Calculations on ordered In0.2Al0.8Sb (space group R3m) with DFT-PBEsol yield a volumetric mass density of 4.551 g/cm³, an average nearest-neighbor distance of 2.681 angstrom, a lattice parameter a of 4.411 angstrom, a lattice parameter c of 54.02 angstrom and an average distance from the Al site to its 4 nearest neighbors of 2.684 angstrom.

With DFT-PBE, we obtain for L12 Pt3Sn (space group Pm-3m) a volumetric mass density of 17.46 g/cm³, an average nearest-neighbor distance of 2.871 angstrom, a lattice parameter a of 4.060 angstrom and an average distance from the Sn site to its 12 nearest neighbors of 2.871 angstrom. Measurements on it find a = 3.993 Å (ordered Cu3Au type).

Calculations on PO2 (space group Fm-3m) with DFT-PBEsol yield a volumetric mass density of 3.981 g/cm³, an average nearest-neighbor distance of 2.043 angstrom, a lattice parameter a of 4.719 angstrom and an average distance from the P site to its 8 nearest neighbors of 2.043 angstrom. When PO2 (phase not stated) is measured, the density is 2.54 g/cm³ (single crystal, 296 K).

Calculations on TmCo3Ag2 (space group P6/mmm) with DFT-PBEsol yield a volumetric mass density of 9.992 g/cm³, an average nearest-neighbor distance of 2.593 angstrom, a lattice parameter a of 4.986 angstrom, a lattice parameter c of 4.334 angstrom and an average distance from the Tm site to its 18 nearest neighbors of 3.162 angstrom.

With DFT-PBEsol, we obtain for ThFe4Al8 (space group I4/mmm) a volumetric mass density of 5.890 g/cm³, an average nearest-neighbor distance of 2.587 angstrom, a lattice parameter a of 8.711 angstrom, a lattice parameter c of 4.988 angstrom and an average distance from the Fe site to its 10 nearest neighbors of 2.564 angstrom.

Calculations on InAgO (space group Cmme) with DFT-PBEsol yield a volumetric mass density of 7.373 g/cm³, an average nearest-neighbor distance of 2.151 angstrom, a lattice parameter a of 6.789 angstrom, a lattice parameter b of 8.679 angstrom, a lattice parameter c of 3.649 angstrom and an average distance from the Ag site to its 2 nearest neighbors of 2.104 angstrom.

Calculations on ordered HgS0.5Se0.5 (space group R-3m) with DFT-PBE yield a volumetric mass density of 9.232 g/cm³, an average nearest-neighbor distance of 2.827 angstrom, a lattice parameter a of 4.019 angstrom, a lattice parameter c of 19.76 angstrom and an average distance from the Hg site to its 6 nearest neighbors of 2.846 angstrom.

Calculations on YInAl2O6 (space group Cm) with DFT-PBEsol yield a volumetric mass density of 4.764 g/cm³, an average nearest-neighbor distance of 1.851 angstrom, a lattice parameter a of 12.97 angstrom, a lattice parameter b of 3.236 angstrom, a lattice parameter c of 5.967 angstrom and a conventional unit-cell parameter β of 100.2 deg.